Computed values

r2SCAN (CP2K, on a learned potential's structure, mesh ang: 28, transmission mesh ang: 130) predicts that a (10-15) grain boundary in Ru, second form, with C in hole 2 has a RA product of 0.656 fΩ m².
r2SCAN (CP2K, on a learned potential's structure, mesh ang: 28, transmission mesh ang: 130) predicts that a (31-40) grain boundary in Ru has a RA product of 0.724 fΩ m².
LDA (SIESTA, on a learned potential's structure, basis: double-ζ polarised, transmission mesh ang: 130) gives a Σ5 (100) twist grain boundary in Cu with vacancies at both the loose site and the tight site a RA product of 0.227 fΩ m².